r2SCAN+D3(BJ)-ATM run on CsHg2InTe4 [I222, No. 23], neutral cesium vacancy defect, 32 atoms per supercell finished: net spin moment of the cell = 1 μB, largest spin moment on one atom = 0.065 μB
r2SCAN+rVV10 run on chalcopyrite CuBSe2 [I-42d, No. 122], iron atom occupying a copper lattice site, site fraction 1/8 finished: net spin moment of the cell = 3 μB, largest spin moment on one atom = 2.676 μB
HLE16 run on NaAgV2O4F4 [P2/c, No. 13], lead atom occupying a silver lattice site, site fraction 1/4 finished: net spin moment of the cell = 0.999 μB, largest spin moment on one atom = 0.805 μB
AM05 run on CrTi2ZrN4 [P4/mmm, No. 123], neutral titanium on the zirconium site, 32 atoms per supercell (remark: doubtful) finished: net spin moment of the cell = 10.11 μB
r2SCAN+rVV10 run on molybdenum trioxide-II [P21/m, No. 11], indium atom occupying a molybdenum lattice site, site fraction 1/8 finished: net spin moment of the cell = 3 μB, largest spin moment on one atom = 1.518 μB
r2SCAN+D3(BJ) run on Mg3Cd3S4Te2 [P3m1], As substituting for Te (next to 3 Cd and 1 Mg), 1 in 8 (remark: doubtful: the moment doesn't fit the electron count, so bands are partly filled on this k-mesh) finished: net spin moment of the cell = 0.556 μB, largest spin moment on one atom = 0.169 μB
DFT-LDA run on Rb2TeAt6 [I4/m, No. 87], neutral astatine on the tellurium site, 36 atoms per supercell (remark: doubtful: the moment doesn't fit the electron count, so bands are partly filled on this k-mesh) finished: net spin moment of the cell = 0.774 μB, largest spin moment on one atom = 0.249 μB
r2SCAN+D3(BJ) run on In8Te3Se4S [P3m1], Br substituting for Se (site 3 of 4), 1 in 12 (remark: doubtful: the moment doesn't fit the electron count, so bands are partly filled on this k-mesh) finished: net spin moment of the cell = 0.627 μB, largest spin moment on one atom = 0.037 μB
DFT-LDA run on K2Ag2TiSe4 [C222], neutral Ti-on-Ag antisite (site 2 of 2), 36-atom cell finished: net spin moment of the cell = 1 μB, largest spin moment on one atom = 0.458 μB
r²SCAN run on LaYAl2O6 [Imm2, No. 44], neutral aluminum vacancy defect, 40 atoms per supercell finished: net spin moment of the cell = 3 μB, largest spin moment on one atom = 0.471 μB
GGA-PBEsol run on calcium fluoride [Pnma, No. 62], erbium atom occupying a calcium lattice site, site fraction 1/8 finished: net spin moment of the cell = 2.031 μB, largest spin moment on one atom = 2.077 μB
SOGGA11 run on Hg3ZnSeTe3 [R3m], Bi substituting for Te (next to 4 Hg), 1 in 12 (remark: doubtful: the moment doesn't fit the electron count, so bands are partly filled on this k-mesh) finished: net spin moment of the cell = 0.562 μB, largest spin moment on one atom = 0.101 μB